Simulation summary

Zn2Pd3Li3 [R3m] by r2SCAN meta-GGA => PDOS(EF) of palladium 4d orbitals per eV per atom of Pd 0.19, PDOS(EF) of zinc 3d orbitals per eV per atom of Zn 0.008
Al2GaLa8 [C2/m] by r2SCAN meta-GGA => width of the energy range where the principal components of Re ε differ in sign 0.00 eV, absorptive part ε2 of the interband dielectric function averaged from 800 to 2500 nm 50
PuRbGeSe3 [P2_1/m] by r2SCAN+rVV10 => ΔE_hull 47 meV atom⁻¹, cohesive energy 4.05 eV atom⁻¹, density ρ 5.58 g/cc, E_form (SOC) -1.254 eV atom⁻¹
Y5Te5S2 [C2/m] by r2SCAN+rVV10 => G-modulus 30.1 GPa, tensile modulus 77.9 GPa, Poisson's ratio (μ) 0.29, density ρ 5.50 g/cc, bulk modulus 63.2 GPa, universal elastic anisotropy index 0.53
CuMn2Sr2As2O2 [I-4m2] by r2SCAN meta-GGA => principal EFG component Vzz at the Sr site -0.21 ×10²¹ V/m², asymmetry parameter η of the Sr EFG tensor 0.55, modulus of the strontium nuclear quadrupole coupling e²Qq/h 1.58 MHz, highest nuclear quadrupole resonance frequency of strontium 0.256 MHz, principal EFG component Vzz at the Cu site 1.04 ×10²¹ V/m², asymmetry parameter η of the Cu EFG tensor 0.00
SnInErCl6 [P312] by r2SCAN+rVV10 => ΔEf -1.79 eV atom⁻¹
Rb2SrU2S7 [I4/mmm] by r2SCAN+rVV10 shifted to the HSE06 gap => refractive index in the long-wavelength limit 2.45, optical permittivity ε_opt 5.99, 589 nm refractive index 2.92, long-wavelength birefringence 0.080, 589 nm birefringence 0.046, threshold energy for direct absorption of 1 per micrometer 2.17 eV
Pd4LaSi2 [P4_2/mnm] by r2SCAN meta-GGA => bulk modulus B 145 GPa